First-principles data

Crystal; Space group; System; Functional; Mean electron mass [m_e]
tetragonal Cs2InCl5; P4/mmm, No. 123; ε_[100] = -0.5%, uniaxial; DFT-PBEsol; 0.61